α-cristobalite SiO2(101) with a single-silanol density of 4.9 nm⁻², reaction O-SiHMe2* + H2O → O-SiMe2(OH)* + H2 (co-reactant's ligand exchange; following O-H* + SiH2Me2 → O-SiHMe2* + H2; the grafted Si is bonded to one O of the surface), cell area 1.63 nm² | transition-state theory on HSE06-D3(BJ)//r²SCAN+rVV10 with a ωB97M-V cluster correction (remark: r2SCAN+rVV10 missed its lab check on barriers) | log10 reaction rate (s⁻¹ per free site, from the gas, 1 Torr, 100 °C): -12.8 | log10 reaction rate (s⁻¹ per free site, from the gas, 1 Torr, 200 °C): -10.2 | log10 reaction rate (s⁻¹ per free site, from the gas, 1 Torr, 300 °C): -8.4 | log10 reaction rate (s⁻¹ per free site, from the gas, 1 Torr, 400 °C): -7.2 | log10(k/s⁻¹) from the adsorbed state at 100 °C: -10.5 | log10(k/s⁻¹) from the adsorbed state at 200 °C: -6.2
clean GaN(11-20), reaction C3H8(g) → CH(CH3)2* + H* (dissociative adsorption; CH(CH3)2 goes to the Ga atom and H to the N atom) at two bonded surface atoms (bare Ga and bare N), 1.14 nm² cell | transition-state theory on rev-vdW-DF2//r²SCAN+rVV10 (remark: r2SCAN+rVV10 missed its lab check on barriers; a lower path may exist) | log10 reaction rate (s⁻¹ per free site, from the gas, 1 Torr, 700 °C): -4.0 | log10 reaction rate (s⁻¹ per free site, from the gas, 1 Torr, 900 °C): -2.8 | log10 reaction rate (s⁻¹ per free site, from the gas, 1 Torr, 1100 °C): -2.0 | log10(k/s⁻¹) from the adsorbed state at 700 °C: 4.5 | log10(k/s⁻¹) from the adsorbed state at 900 °C: 5.9 | log10(k/s⁻¹) from the adsorbed state at 1100 °C: 6.9